Calculated properties

At the HSE06 level, a complex of a silicon-on-nitrogen antisite defect and a silicon-on-nitrogen antisite defect (Si_N–Si_N) in β-Si₃N₄ (space group P6₃/m) (charge -1, spin 1/2, on the N site with 3 Si at a mean 1.73 Å and the N site with 3 Si at a mean 1.73 Å, about C1 symmetry, nucleus: Si with 4 N at 1.72 to 1.80 Å, 2.7 Å from the atom with the most spin) (remark: this charge is never the stable one; the isotropic part lacks core polarization) shows a principal ²⁹Si hyperfine value (smallest in size) of 10.9 MHz, a principal ²⁹Si hyperfine value (middle in size) of 12.0 MHz and a principal ²⁹Si hyperfine value (largest in size) of -21.7 MHz. According to r2SCAN, an In atom (with a share of the trapped electrons; neighbours O at 2.12, 2.28, 2.34, 2.38 and 2.43 Å; nearest metal Zn at 2.77 Å; 2.74 Å from the defect) at interstitial H (charge -1; as a hydroxyl; nearest metals Zn at 2.5 Å, In at 2.5 Å, Zn at 2.5 Å, Zn at 2.6 Å and In at 2.7 Å) in amorphous oxide with a metal composition of In:Ga:Zn = 2:1:3 (remark: such values missed their lab check, which had only other elements; a learned potential made the glass; it may ionize in a larger cell; metals trap two of the electrons, and in HSE06 such forms are almost never as stable as charge +1) has a quadrupole coupling C_Q of ¹¹⁵In of -325 MHz and a field-gradient asymmetry η of 0.43. At the PBEsol ΔSCF on r²SCAN+rVV10 geometries level, a C atom (in CH2O; bonded to H and O, and to W of the surface) of reacted HCOOH (split into CH2O (on W) and O (on W)) on W(110) surface with a 1/2 ML (2×1) oxygen overlayer in threefold sites (θ = 0.88 nm⁻²) (remark: not checked against measurements; other products may be lower) shows a core-level C 1s binding-energy shift (relative to C bonded to H and 2 O in gaseous HCOOH, after adding the adsorbate-free surface's work function) of -5.96 eV. According to r2SCAN, a complex of indium replacing gallium and a gallium monovacancy (In_Ga–V_Ga) in monoclinic Ga₂O₃ (q = -3, on the Ga site (4 O, 1.84–1.87 Å), the Ga site (4 O, 1.84–1.87 Å), the Ga site (4 O, 1.84–1.87 Å) and the Ga site (6 O, 1.94–2.08 Å)) has a Bader charge of O (one atom 2.8 Å from the defect's centre) of -1.29 e, a Bader charge of O (mean over 2 atoms 3.0 Å from the defect's centre) of -1.30 e, a Bader charge of O (mean over 2 atoms 3.4 Å from the defect's centre) of -1.30 e, a Bader charge of O (one atom 3.9 Å from the defect's centre) of -1.29 e, a Bader charge of O (one atom 5.0 Å from the defect's centre) of -1.27 e and a Bader charge of O (one atom 5.5 Å from the defect's centre) of -1.27 e. At the HSE06 level, an O vacancy in the interfacial region between Al₂O₃ and the Ga-terminated GaAs(001) substrate (5.9 Å into the amorphous Al2O3 from interface 2, the lower cation-terminated (001) face of GaAs against Al2O3, at a site bonded to 3 Al) (remark: one site in one model; one charge is only metastable; the glass itself may hold the carrier; includes a wider rearrangement of the stack; a lower structure may be missing; this method missed its lab check; includes rebonding) shows a mass-weighted displacement ΔQ between the charge states (+2/0) of 17.2 amu^½ Å. According to PBEsol ΔSCF on r²SCAN+rVV10 geometries, a surface Co atom (bonded to 9 Co, and to Cl of the adsorbate; 0.1 Å above the adsorbate-free surface's top heavy atom; one of 4 alike) beside intact adsorbed TaCl5 on pristine Co(0001) (θ = 1.19 nm⁻²) (remark: its lab check passed, but had no case like this; its calibration, in a metal, may not carry over; about the mean of a spin-split line) has a core-level Co 2p3/2 binding energy (from the Fermi level, calibrated to one measured line) of 778.13 eV. At the harmonic transition-state theory on r²SCAN+rVV10//rev-vdW-DF2 level, the reaction Ir(C2H4)2(acac)* → Ir(CH3C(O)CC(CH3)O)(C2H4)2* + H* on Ir(211) precovered with 4.4 Al per nm² (1.82 nm² cell, acac: acetylacetonate) (remark: the same calculation in rev-vdW-DF2 missed its lab check on clean surfaces' barriers; the barrier may be far too high, as the path may not begin at the reactant's lowest pose; may be too fast, as any rise to the separated fragments isn't counted) shows a log10 of the reaction probability per collision from the gas (300 °C) of 0.0. According to LAK ΔSCF on r²SCAN geometries, an N atom (bonded to 5 Ta at 2.08 to 2.22 Å; 2.1 Å from the defect's centre; 1.5 Å into the electrode from the electrode's outer plane) at interstitial H (3.2 Å into the electrode from the electrode's outer plane) in a stack of amorphous HfO2 between TaN(001) electrodes with 4.8 more O per nm² (remark: atoms' shifts narrowly missed their lab check; one small model of the interface; the stack has a lower, rebuilt form) has a core-level N 1s binding-energy shift (relative to the same atom without the defect) of -0.89 eV. According to a mean-field microkinetic model on r²SCAN+rVV10//rev-vdW-DF2 (worse than guessing on published processes), the thermal ALD cycle Ru(Me-amd)2(CO)₂ / purge / H₂ / purge for Ru on Ru(0001) (doses: 10 Pa for 2 s then 100 Pa for 10 s, with 5 s purges, Me-amd: N,N'-dimethylacetamidinate) (remark: this model missed its lab check; the precursor already loosens a ligand as it lands; the model has no sink for the precursor's carbon, so any that stays limits growth; no growth of Ru, with solid C favoured; that may be false, as this functional puts deposition too far uphill; not yet steady) has a net Ru growth per cycle (200 °C) of 0.036 atoms/nm². According to DD-RSH-CAM, an argon interstitial defect (Arᵢ) in ordered GeSe₀.₂₅S₀.₇₅ (space group P-1) (ordered alloy) (remark: the guest may have taken a host atom's site; this charge state isn't settled) has a distance from the Ar atom to its nearest neighbour, Ge (charge 0) of 3.08 Å and a distance from the Ar atom to its nearest neighbour, Ge (charge -2) of 3.01 Å. According to r2SCAN, vacancy-mediated migration of cadmium in MoC (space group P-6m2) (substitutional on the Mo site, paired with V_Mo) has a Bader charge of Cd (at the transition state) of 0.62 e, a magnetic moment of Cd (at the transition state) of 0 μB, a relaxation volume (at the transition state) of 3.7 Å³, a shortest Cd-C distance (at the transition state) of 2.19 Å and a shortest Cd-Mo distance (at the transition state) of 2.55 Å. At the HSE06 + one-dimensional multiphonon theory level, substitutional oxygen (O_Si) in diamond cubic Si (total magnetic moment 0 μB for q = 0 and 1 μB for q = -1) (remark: it has rearranged away from the named sites; from an extrapolated curve; such values missed their lab check badly, and real capture can be far faster) shows a direct multiphonon capture cross-section at 300 K (electron capture at charge 0) of 7e-15 cm², a direct multiphonon capture cross-section at 150 K (electron capture at charge 0) of 9.8e-15 cm², a direct multiphonon capture cross-section at 450 K (electron capture at charge 0) of 5.3e-15 cm², a direct multiphonon capture coefficient at 300 K (electron capture at charge 0) of 1.5e-07 cm³/s and an activation energy of the capture cross-section near 300 K (electron capture at charge 0) of -0.02 eV. At the HSE06 level, a complex of fluorine replacing oxygen and a hydrogen interstitial defect (F_O–Hᵢ) in ZrSiO₄ (space group I4₁/amd) (charge +1, spin 1/2, about C1 symmetry, nucleus: O with 1 Si at 1.61 Å and 2 Zr at 2.12 to 2.20 Å, 2.12 Å from the atom with the most spin) (remark: this charge is never the stable one) shows an isotropic ¹⁷O hyperfine coupling a of 6.53 MHz, an axial ¹⁷O hyperfine coupling b (A∥ = a + 2b) of -3.07 MHz, a quadrupole coupling eQVzz/h of ¹⁷O of 2.91 MHz, a field-gradient asymmetry η of 0.88, a net spin on the atom (in its Voronoi cell) of 0.049 electrons and a net s spin on the atom (in its PAW sphere) of -0.001 electrons. At the r²SCAN with HSE06 band edges level, palladium replacing boron (Pd_B) in Al₇BN₈ (space group Cm) (ordered phase of the alloy, optimal growth conditions for incorporation, chemical potentials of -0.13 eV (Pd) and -1.72 eV (B) relative to their elemental references) (remark: the host itself is unstable; the chemical potentials are unsure; not converged with the cell's size; not checked against measurements) shows a formation energy with Fermi level at valence band top (charge +2) of 1.01 eV, a formation energy with Fermi level at valence band top (charge +1) of 1.30 eV, a formation energy with Fermi level at valence band top (charge 0) of 2.58 eV, a formation energy with Fermi level at valence band top (charge -1) of 4.74 eV, a formation energy with Fermi level at valence band top (charge -2) of 7.80 eV and a formation energy with Fermi level at valence band top (charge -3) of 11.86 eV. According to HSE06 on r²SCAN geometries, a Zn atom (bonded to 4 O; 2.02 Å from the defect) at an O vacancy holding one H (charge +1; as H on metal; the missing O was bonded to 1 Ga and 3 Zn; nearest metals Ga at 1.7 Å, Zn at 2.0 Å, Zn at 2.1 Å, Zn at 2.6 Å and Zn at 3.4 Å) in amorphous oxide with a metal composition of In:Ga:Zn = 1:3:6 (remark: such values missed their lab check; a learned potential made the glass) has a quadrupole coupling C_Q of ⁶⁷Zn of 33.7 MHz. According to HSE06, a complex of gallium replacing indium and an indium monovacancy (Ga_In–V_In) in bixbyite In₂O₃ (minimum-energy configuration at every charge state) (remark: an unsure charge correction; its two charges lie on unlike sites or axes; not checked against measurements) has a pressure coefficient of the transition level's height above the valence band (-1/-3) of 29 meV/GPa and a pressure coefficient of the transition level's depth below the conduction band (-1/-3) of 8 meV/GPa. At the r²SCAN + T-matrix and Boltzmann transport level, iridium replacing gallium (Ir_Ga) in cubic GaAs (uncharged defects, concentration 1×10^20 cm^-3) (remark: this method missed its lab check; rough, as its electronic state depends on the k-points; rough, as its distortion may be an artifact of one k-point) shows a lattice thermal conductivity at 300 K (with only the defect's mass change) of 26.1 W/(m K) and a lattice thermal conductivity at 300 K (with only the defect's force-constant change) of 16.5 W/(m K). At the optB86b-vdW on r²SCAN geometries level, lanthanum replacing titanium (La_Ti) in Ti₂N (space group P4₂/mnm) (Δμi ≤ 0 and vacancy E_f ≥ 0 as the only bounds on the rich limits, no limits from other compounds) (remark: not checked against measurements) shows a solution energy (Ti-rich, La from bulk La) of 4.12 eV and a solution energy (N-rich, La from bulk La) of 1.94 eV. At the r²SCAN+rVV10 level, the reaction NH3(g) + CH3* → NH2* + CH4(g) (exchange with a surface group; the molecule's H atom bonds to the surface group's C atom, and the rest of the molecule stays on the surface) at a surface Ga atom on otherwise clean GaN(10-10) having one aluminum atom in the nearest like top site not bonded to the site (co-adsorbed H on an adjacent N, slab supercell with 1.32 nm² surface area per side) shows a H-C distance at the transition state (a bond that the reaction forms) of 1.25 Å, a N-H distance at the transition state (a bond that the reaction breaks) of 1.60 Å, a Ga-C distance at the transition state (a bond that the reaction breaks) of 2.25 Å and a lower bound on the transition state's imaginary frequency of 691 cm-1. At the PBEsol level, C diffusion in bulk fcc Au (remark: the same calculation in r2SCAN missed its lab check) shows an energy of the substitutional C above the most stable state of C there of 0.79 eV and an energy of the interstitial C above the most stable state of C there of 0.00 eV. According to r2SCAN, an O atom (bonded to 3 In; 2.94 Å from the defect) at an O vacancy holding two H (charge +2; as one H on metal and a hydroxyl; the missing O was bonded to 2 In and 2 Ga; nearest metals Ga at 1.7 Å, In at 2.3 Å, In at 2.4 Å, Ga at 2.6 Å and In at 3.5 Å) in amorphous oxide with a metal composition of In:Ga:Zn = 3:2:1 (remark: not checked against measurements; a learned potential made the glass; without the cell's charged background, about 0.2 eV higher per unit of positive charge; with the core hole its sign may differ) has an initial-state O 1s binding-energy shift (relative to its element's mean in the defect-free film) of -0.01 eV and an initial-state O 1s binding-energy shift (relative to the same atom without the defect) of 0.20 eV. According to r²SCAN+rVV10, a surface Mo atom (bonded to H and 10 Mo, and to C of the adsorbate; level with the adsorbate-free surface's top heavy atom) beside intact adsorbed CH2 on bare Mo(110) (coverage 0.89 per nm²) has a bond length Mo-H of 2.03 Å, a shortest bond length Mo-Mo of 2.68 Å, a longest bond length Mo-Mo of 3.22 Å and a bond length Mo-C (to the adsorbate) of 2.18 Å. At the r²SCAN + harmonic transition-state theory level, a regular Hf-O bond near the interface of amorphous-Al₂O₃-supported orthorhombic Hf₀.₅Zr₀.₅O₂(100) (0.0 Å into the amorphous Al2O3 from interface 1, total charge 0, reaction: among the atoms of Hf-O + H2O, a step that breaks Al-O, Al-O, Al-O and O-H and forms Zr-O, Hf-O, Al-O, Al-O, Al-O and O-H) (remark: one path at one site in one model; a more direct path may be much lower; only H's modes are counted, with one too many at the saddle; no tunnelling; not checked against measurements) shows a kinetic isotope effect on the forward rate, hydrogen over deuterium (at 125 °C) of 1.1, a kinetic isotope effect on the forward rate, hydrogen over deuterium (at 400 °C) of 1.0, a kinetic isotope effect on the reverse rate, hydrogen over deuterium (at 125 °C) of 1.0 and a kinetic isotope effect on the reverse rate, hydrogen over deuterium (at 400 °C) of 1.0. At the HSE06 level, Te on O's site in wurtzite ZnO (space group P63mc) (net spin 0 μB at charge +4 and 1 μB at charge +3, in a metastable form at charge +3) (remark: the same atoms are lower as another defect; a lower electronic state was found; one charge is never the lowest (negative U); an unsure charge correction; one vibration describes it poorly; such values missed their lab check) shows a Huang Rhys factor (charge +4, from the geometry of charge +3) of 46, an effective phonon energy (charge +4, along the +4/+3 configuration coordinate) of 37 meV, a Huang Rhys factor (charge +3, from the geometry of charge +4) of 45, an effective phonon energy (charge +3, along the +4/+3 configuration coordinate) of 25 meV and an emission width at 0 K (electron capture at charge +4) of 0.34 eV. At the r²SCAN+rVV10//rev-vdW-DF2 level, Si₃H₈* → SiH₃SiH₂SiH₂* + H*, Co/Si-terminated CoSi(100), 2.6 acac nm⁻² precoverage (1.56 nm² cell, acac: acetylacetonate) (remark: the same calculation in rev-vdW-DF2 missed its lab check on clean surfaces' barriers; the slab's lower magnetic state isn't used) shows a reverse activation barrier from the separately adsorbed products of 0.84 eV and an energy of the transition state relative to the gas-phase reactant of -1.15 eV. According to LDA, a 6-layer stack of BN in Ab Bc Ca Ab Ca Bc stacking (stacking listed bottom to top, anions in uppercase) (remark: not checked against measurements) has a spacing between the facing atomic planes of layers 1 and 2 (from the bottom) of 3.228 Å, a spacing between the facing atomic planes of layers 2 and 3 (from the bottom) of 3.233 Å, a spacing between the facing atomic planes of layers 3 and 4 (from the bottom) of 3.232 Å, a spacing between the facing atomic planes of layers 4 and 5 (from the bottom) of 3.232 Å and a spacing between the facing atomic planes of layers 5 and 6 (from the bottom) of 3.228 Å. At the HSE06 level, a Ga dangling bond (backed by three N) with added NH2 near the interface of Al2SiO5 on GaN(0001) (depth 0.8 Å in the GaN, Ga-polar (0001) face against Al₂SiO₅, interface 1) (remark: one site in one model; its depth differs with its charge) shows a net spin moment (charge state +1) of 1 μB and a largest Hirshfeld spin of one atom, on N (charge state +1) of 0.65 μB. According to PBEsol on HSE06 geometries, a complex of niobium replacing hafnium and a nitrogen interstitial defect (Nb_Hf–Nᵢ) in baddeleyite-type HfO₂ (charge -1, spin 1/2, about C1 symmetry, nucleus: Hf with 7 O at 2.05 to 2.24 Å, 4.09 Å from the atom with the most spin) (remark: this charge is never the stable one) has a net spin on the atom (in its Voronoi cell) of 0.006 electrons. At the HSE06 level, a complex of gallium replacing magnesium and sodium replacing magnesium (Ga_Mg–Na_Mg) in periclase (MgO) (minimum-energy configuration at every charge state) (remark: not checked against measurements) shows a relaxation volume (charge 0) of 3.4 Å³, a slope of the formation energy with tensile biaxial strain in the (001) plane (charge 0, minimum over orientations) of -51 meV/%, a slope of the formation energy with tensile biaxial strain in the (001) plane (charge 0, maximum over orientations) of -42 meV/%, a slope of the formation energy with tensile strain under uniaxial stress along [110] (charge 0, minimum over orientations) of -27 meV/% and a slope of the formation energy with tensile strain under uniaxial stress along [110] (charge 0, maximum over orientations) of -13 meV/%. According to r²SCAN+rVV10 + harmonic transition-state theory on rescaled r²SCAN geometries and vibrations, Cl migration by the interstitial mechanism in Ni2Al3 (space group P-3m1) (in the fastest direction, within the (001) plane) (remark: not checked against measurements; the lowest interstitial has a host atom off its site, which may take a high barrier to reach; in the undisturbed crystal it would dissolve less, bind to vacancies much more strongly and perhaps move faster; the barrier for three-dimensional diffusion is at rougher settings; one hop wasn't confirmed by a DFT saddle, so a barrier may be higher; reaching this path from the most stable site may cost more) has a log10 of the diffusivity in m²/s (100 °C) of -22.0, a log10 of the diffusivity in m²/s (400 °C) of -15.3, a log10 of the diffusivity in m²/s (800 °C) of -12.3, an activation energy of diffusion (Arrhenius slope at 400 °C) of 1.10 eV and a log10 of the diffusion prefactor D0 in m²/s (400 °C) of -7.1. At the PBEsol level, Ni substituting for Ir at the Σ5 (310)[001] symmetric tilt grain boundary in IrAl with the CsCl structure (Γ = 1/0.85 atoms/nm²) (remark: not checked against measurements) shows a Rice-Wang change in the work of separation per solute atom (negative if embrittling) (solute left where the cleavage finds it) of -0.02 eV. According to binary-encounter-Bethe (BEB) theory on G0W0 levels//ωB97X-D3(BJ), gaseous ZnMe(NEt2) (name: (diethylamido)(methyl)zinc) (remark: not checked against measurements) has a total electron-impact ionization cross section at 8 eV of 0.0624 Å², a total electron-impact ionization cross section at 10 eV of 0.458 Å², a total electron-impact ionization cross section at 12 eV of 1.10 Å², a total electron-impact ionization cross section at 15 eV of 3.09 Å², a total electron-impact ionization cross section at 20 eV of 7.34 Å² and a total electron-impact ionization cross section at 30 eV of 13.6 Å².